DFT results

At the optB86b-vdW level, C54 TiSi2 [Fddd] shows a density of states within about 0.2 eV of the Fermi level of 0.374 states/eV per atom.

Experiment gives CoFe (Pm-3m) an ordered moment of 2.9 μB (for Fe). At the r²SCAN level, B2 CoFe shows a density of states within about 0.2 eV of the Fermi level of 0.339 states/eV per atom, a mean Fermi velocity of 6.722 10⁵ m/s, a spin polarisation near the Fermi level of -23.89 % and a largest spin moment on one atom of 3.095 μB.